decomposition of adsorbed BHOC(CF3)(CHC(CF3)(O)) to adsorbed hfac and BH on Ir(111), hfac: hexafluoroacetylacetonate | rev-vdW-DF2 (remark: this method missed its lab check) | activation barrier from the adsorbed reactant 0.88 eV
gas-phase reaction Hf(MeCp)2(CH3)2 + B(OH)(OSiH3)2 → Hf(OB(OSiH3)2)(MeCp)2(CH3) + CH4, second reactant: a molecular model of boron's hydroxyl; surface modeled: silica | r2SCAN-D4//ωB97X-D3(BJ) (remark: not checked against measurements) | activation enthalpy at 298 K (from separated reactants, singlet path) 14.0 kJ/mol